1. α-NaH2N (Fddd), neutral native sodium interstitial (Na(i)), supercell of 32 atoms: DFT (PBEsol) (remark: doubtful) net spin magnetization integrated over the cell 0.259 μ_B, largest local spin magnetic moment μ_spin 0.006 μ_B
2. Al8P4Sb3As (R3m), neutral antimony vacancy (V(Sb)), supercell of 32 atoms: PBE+D3(BJ) (remark: doubtful) net spin magnetization integrated over the cell 0.333 μ_B, largest local spin magnetic moment μ_spin 0.111 μ_B
3. MoSn2 (P6_222), neutral tin vacancy (V(Sn)), supercell of 27 atoms: AM05 (remark: doubtful) net spin magnetization integrated over the cell 0.096 μ_B
4. rutile MnF2 (P4_2/mnm), substitutional chromium on the manganese site (Cr(Mn)), 1/8 substitution: DFT (PBE) net spin magnetization integrated over the cell 1 μ_B, largest local spin magnetic moment μ_spin 4.577 μ_B
5. low cristobalite (SiO2), neutral hydrogen in an interstitial position (H(i)), supercell of 24 atoms: DFT (PBEsol) net spin magnetization integrated over the cell 1 μ_B
6. Hf2ZrTiO8 (Cmm2), neutral lithium in an interstitial position (Li(i)), supercell of 24 atoms: DFT (PBEsol) net spin magnetization integrated over the cell 1 μ_B, largest local spin magnetic moment μ_spin 0.508 μ_B
7. LiCuIn2Se4 (I-4), neutral antisite copper on the indium sublattice (Cu(In)) (site 2 of 2), supercell of 32 atoms: DFT (PBE) (remark: doubtful: the moment doesn't fit the electron count, so bands are partly filled on this k-mesh) net spin magnetization integrated over the cell 0.507 μ_B, largest local spin magnetic moment μ_spin 0.074 μ_B
8. In2AsSb (P3m1), neutral native antimony interstitial (Sb(i)), supercell of 36 atoms: DFT-LDA (remark: doubtful) net spin magnetization integrated over the cell 0.000 μ_B, largest local spin magnetic moment μ_spin 0.000 μ_B
9. CaMg2S3O12 (P6_3/m), substitutional lithium on the magnesium site (Li(Mg)), 1/4 substitution: TPSS net spin magnetization integrated over the cell 0.999 μ_B, largest local spin magnetic moment μ_spin 0.057 μ_B
10. MgZn5S3Se3 (P3m1), substitutional indium on the zinc site (In(Zn)) (site 1 of 5), 1/15 substitution: DFT-LDA (remark: doubtful: the moment doesn't fit the electron count, so bands are partly filled on this k-mesh) net spin magnetization integrated over the cell 0.871 μ_B, largest local spin magnetic moment μ_spin 0.231 μ_B
11. Co2FeSi (Fm-3m), Ga substituting for Si, 1 in 8: DFT (PBE) net spin magnetization integrated over the cell 43.67 μ_B, largest local spin magnetic moment μ_spin 2.807 μ_B
12. GaAlAsSb (R3m), neutral antisite arsenic on the gallium sublattice (As(Ga)), +0.8% biaxial epitaxial strain on (0001) (ordered-phase indexing), 28-atom simulation cell: PBE+D4 (remark: doubtful) net spin magnetization integrated over the cell 0.248 μ_B, largest local spin magnetic moment μ_spin 0.028 μ_B
13. Ge3Si3N8 (R3), substitutional aluminum on the silicon site (Al(Si)), 1/6 substitution: DFT (PBE) (remark: doubtful) net spin magnetization integrated over the cell 0.232 μ_B, largest local spin magnetic moment μ_spin 0.085 μ_B
14. Na3OCl (Pm-3m), substitutional selenium on the chlorine site (Se(Cl)), 1/8 substitution: r2SCAN+rVV10 net spin magnetization integrated over the cell 1 μ_B, largest local spin magnetic moment μ_spin 0.135 μ_B
15. Al5P4As (Cm), neutral Al vacancy (next to 1 As and 3 P), 30-atom cell: DFT (PBE) (remark: doubtful: the moment doesn't fit the electron count, so bands are partly filled on this k-mesh) net spin magnetization integrated over the cell 2.625 μ_B, largest local spin magnetic moment μ_spin 0.225 μ_B
16. ScCu2AlO4 (P-3m1), neutral scandium vacancy (V(Sc)), supercell of 32 atoms: DFT-LDA (remark: doubtful) net spin magnetization integrated over the cell 0.000 μ_B, largest local spin magnetic moment μ_spin 0.000 μ_B